{"compound": "B1 indium arsenide", "method": "DFT (LDA)", "electronic density of states near the Fermi level (within about 0.4 eV) [states/eV per atom]": 0.530}
{"compound": "BaCu2Bi2", "space_group": "P4/nmm", "method": "DFT-PBEsol", "density ρ [g cm⁻³]": 9.179, "average distance from each atom to its closest neighbor [Å]": 2.865, "lattice parameter a [Å]": 4.771, "lattice constant c [Å]": 10.85, "average Bi-site bond length (first coordination sphere) [Å]": 2.746}